First-principles data

Within rev-vdW-DF2//r2SCAN+rVV10, the reaction N-H* + Ru(EtCp)2 → N-Ru(EtCp)* + EtCpH (Ru(EtCp)2 = bis(ethylcyclopentadienyl)ruthenium) at a full inhibitor layer of (3-aminopropyl)triethoxysilane (bound by APTES → SiC9H22NO3* + H*; 1.7 per nm²) on a-Si3N4 surface bearing 4.3 NH2 groups and 4.3 NH groups per nm² (simulation cell cross-section 1.16 nm²) (remark: not checked against measurements; an unconfirmed saddle; its edge-sharing tetrahedra may be unusually reactive; one patch of a glass that a learned potential made; the reference layer relaxed to a lower form; the slab has a lower form) is found to have a ΔE_TS (vs. separated reactants) of 1.99 eV, an energy barrier with respect to the adsorbed state of 2.77 eV and a shift of the transition-state energy by the inhibitor, inhibited less uninhibited surface, each at its best site of 0.36 eV. Within transition-state theory on rev-vdW-DF2//r2SCAN+rVV10, the reaction [C4H11O3Si]H* + HfCp(NMe2)3 → [C4H11O3Si]Hf(C5H5)(NMe2)2* + HNMe2 (HfCp(NMe2)3 = (cyclopentadienyl)tris(dimethylamido)hafnium) at a full inhibitor layer of butyltrihydroxysilane (bound by Si(nBu)(OH)3 → SiC4H11O3* + ½ H2; 5.4 per nm²), less one molecule per cell, on clean (111) surface of copper (lateral cell area 1.48 nm², under 10 Pa of gas) (remark: not checked against measurements; from a constrained structure, not a true saddle; the reference layer relaxed to a lower form; with estimated vibrations) is found to have an activation energy of the reaction from the adsorbed state, from the local Arrhenius slope at 250 °C of 2.71 eV, a log10 of the rate constant from the adsorbed state in s⁻¹ at 250 °C of -13.4 and a log10 of the reactive sticking coefficient at 250 °C of -28.7.